Simulation summary

According to LAK, HgZnTe2 (R3m, No. 160) (with the lattice vectors of CdZnTe2) has a calculated minimum direct band gap of 0.319 eV. At the AM05 level, ZrCr4N5 (R-3m) (remark: doubtful: it includes the strain energy of another functional's geometry) shows a formation energy of -0.8 eV atom⁻¹. According to WC, L12 TiCo3 (Pm-3m, No. 221) (remark: doubtful; without LO-TO splitting) has a highest-frequency Γ mode without LO–TO splitting of 287 cm-1. At the SCAN level, MgCd2CuO4 (Amm2, No. 38) shows a maximum spin magnetic moment on a single atom of 0.677 Bohr magnetons. According to DFT-PBE, HfGeS4 (Cmmm, No. 65) (under 1 GPa pressure) has a DOS within ~0.2 eV of E_F of 0.162 states/eV per atom. At the DFT-PBE level, AlGaZnO4 (R3m) (-3% uniaxial strain along [11-20]) shows a strain energy per atom of 4.136 meV/atom and a σ_uniaxial (tensile > 0) of -4.037 GPa. According to MACE-MPA-0 (machine-learned potential), CoAl2 (P-3m1, No. 164) has an average volume per atom of 14 Å^3/atom. At the SevenNet-0 (machine-learned potential) level, ZrNb5N6 (Cmmm, No. 65) shows an average volume per atom of 12 Å^3/atom.